DFT results

- N_O with added H near the a-Al₂O₃/a-InGaZnO₄ interface, 0.6 Å into the a-InGaZnO₄ from interface 2: DFT-r2SCAN (remark: one site in one model; includes a wider rearrangement of the stack; an unsure charge correction; its depth differs with its charge; not checked against measurements) binding energy of H relative to interstitial H at 4.7 Å into the amorphous InGaZnO₄, positive for bound, EF at the a-InGaZnO₄ midgap -0.22 eV